DFT results

GeSiN2O (P21), -1% uniaxial strain along [010] by PBE -> elastic strain energy 1.222 meV atom⁻¹, σ_uniaxial (tensile > 0) -2.500 GPa